RaGa2O4 (radium gallium oxide) (space group P63, #173) by HSE06 → calculated direct band gap 4.60 eV
wurtzite MgS (space group P63mc, #186) by r2SCAN+rVV10 → calculated direct band gap 4.11 eV